Co4NiPt (space group P6/mmm); r²SCAN; local magnetic moment on Co 2.10 μ_B; local magnetic moment on Ni 0.84 μ_B; local magnetic moment on Pt 0.38 μ_B
Nb2MnRh3 (space group Cmmm); r²SCAN; magnitude of e²qQ/h at the Mn site 8.15 MHz; highest nuclear quadrupole resonance frequency of manganese 2.31 MHz
Cs3TlBr4 (space group P2/c); r2SCAN+rVV10; n-type DOS effective mass 0.80 mₑ; effective density of states at the conduction band edge at 300 K 1.8e+19 cm⁻³; splitting between the lowest and second-lowest conduction bands 0.48 eV; mh 3.7 mₑ; mh* (DOS) 4.6 mₑ; VB effective density of states at 300 K 2.5e+20 cm⁻³
Sc6Pt5In (space group Cmmm); r²SCAN; ε″ (interband, 0.5 eV) 77; ε″ (interband, 0.75 eV) 42; ε″ (interband, 1 eV) 22; ε″ (interband, 1.25 eV) 14; ε″ (interband, 1.5 eV) 10; ε″ (interband, 2 eV) 7.2
Zr4Ni2N (space group Fd-3m); r²SCAN; real part of the dielectric function at 633 nm 4.4; imaginary part of the dielectric function at 633 nm 17
Sr4AlMoO8 (space group Cmmm); r2SCAN+U shifted to the HSE06 gap; long-wavelength limit of the optical refractive index n∞ 2.07; optical permittivity ε_opt 4.30; refractive index n (λ = 589 nm) 2.18; double refraction at long wavelengths 0.055; birefringence (λ = 589 nm) 0.109; direct optical absorption onset E_onset at 1 μm⁻¹ 2.25 eV
Sr6Bi2AsN (space group P21/c); r2SCAN with spin–orbit coupling; spin-splitting energy ΔE (VB) 0.00 meV; valence-band linear Rashba/Dresselhaus spin-splitting coefficient 0.00 eV Å; conduction-band spin splitting 0.00 meV; conduction-band spin-splitting constant α 0.00 eV Å
NiRh2 (space group Pmmm); HSE; calculated Eg 0.00 eV